Crystal	Symmetry	System	Method	Result
orthorhombic ZrTaC₂	Pmmn, No. 59	(010) face, 4.6 Å thick	optB88-vdW	density of states within about 0.2 eV of the Fermi level 0.417 states/eV per atom
Y6Ga2Al	P-62m	(10-10) surface, 20.2 Å film	HSE12s	density of states within about 0.2 eV of the Fermi level 1.027 states/eV per atom
V2Ir3Zn	P4/mmm	-	rVV10	density of states within about 0.2 eV of the Fermi level 0.895 states/eV per atom
triclinic Pt₇Ni₄	P-1, No. 2	(100) face, 9.1 Å thick	BEEF-vdW	density of states within about 0.2 eV of the Fermi level 1.499 states/eV per atom; spin polarisation near the Fermi level -45.19 %; largest spin moment on one atom 0.839 μB
tetragonal LaYAgCu	P4mm, No. 99	(110) face, 5.0 Å thick	PBEsol	density of states within about 0.2 eV of the Fermi level 1.340 states/eV per atom
ScZrIn	-	(100)-oriented film, ~8 Å thick, outermost In replaced by Tl	PBEsol	density of states within about 0.2 eV of the Fermi level 1.161 states/eV per atom
orthorhombic Hf₅NbRu₆	Immm, No. 71	(001) face, 13.6 Å thick	BEEF-vdW	density of states within about 0.2 eV of the Fermi level 0.549 states/eV per atom
monoclinic LaCoAl	C2/m, No. 12	(010) face, 6.6 Å thick	PBEsol	density of states within about 0.2 eV of the Fermi level 0.815 states/eV per atom